First-principles data

Within PBEsol at r2SCAN's lattice, a vanadium dopant on a silicon site adjacent to an interstitial fluorine atom in 4H-CSi (4H polytype, charge +1, Cs symmetry, atom: the defect's F, with 1 C and 1 V as neighbours) (remark: further local modes may be missing) is found to have an Einstein frequency along the stiffest axis (all other atoms fixed) of 738 cm^-1.
Within DFT (r2SCAN), Al on Si's site next to interstitial H in diamond cubic Si [Fd-3m] (charge 0, Cs symmetry, atom: the defect's H, with 1 Si and 1 Al as neighbours) is found to have an Einstein frequency along the stiffest axis (all other atoms fixed) of 2222 cm^-1, an Einstein wavenumber along the intermediate principal axis (all other atoms fixed) of 699 cm^-1 and a ν̃_E (softest axis, all other atoms fixed) of 343 cm^-1.
Within DFT (r2SCAN), a germanium dopant on a silicon site adjacent to the oxygen self-interstitial in alpha-quartz O$_2$Si [P3$_2$21, #154] (charge +2, C1 symmetry, atom: the defect's O, with 1 O as neighbours) is found to have an Einstein frequency along the stiffest axis (all other atoms fixed) of 1061 cm^-1, an Einstein wavenumber along the intermediate principal axis (all other atoms fixed) of 212 cm^-1 and a ν̃_E (softest axis, all other atoms fixed) of 107 cm^-1.
Within DFT (r2SCAN), a magnesium dopant on a hafnium site in monoclinic HfO$_2$ [P2$_1$/c, #14] (charge 0, C1 symmetry, atom: the defect's Mg, with 7 O as neighbours) is found to have an Einstein frequency along the stiffest axis (all other atoms fixed) of 386 cm^-1, an Einstein wavenumber along the intermediate principal axis (all other atoms fixed) of 279 cm^-1 and a ν̃_E (softest axis, all other atoms fixed) of 270 cm^-1.